{"formula": "decomposition of surface-bound AlH2F to surface-bound AlHF and hydrogen adatom on Ru(0001)", "xc": "r2SCAN+rVV10//rev-vdW-DF2", "remark": "this method puts whole depositions too far uphill", "reaction energy with each species adsorbed separately [eV]": -0.02}